Calculated properties

With hybrid DFT (HSE06), we obtain for nitrogen hopping between interstitial positions in hexagonal SiC (P63mc, no. 186) (4H, q = 0, unpaired electrons: 1) a migration energy for two-dimensional diffusion in the (0 0 1) plane of 2.57 eV.